DFT results

Formula & Space group & System & Functional & d(W–Si) of the most stretched bond at shear strain γ = 0% [Å] & d(W–Si) of the most stretched bond at shear strain γ = 1.4% [Å] & d(W–Si) of the most stretched bond at shear strain γ = 3.5% [Å] & d(W–Si) of the most stretched bond at shear strain γ = 7% [Å] & d(W–Si) of the most stretched bond at shear strain γ = 10.5% [Å] & d(W–Si) of the most stretched bond at shear strain γ = 14% [Å] \\
\hline
WSi$_{2}$ & I4/mmm & C11b-type, sheared along [100] on the (010) plane, remaining stresses relaxed to zero & DFT (r2SCAN) & 2.610 & 2.624 & 2.647 & 2.687 & 2.730 & 2.776 \\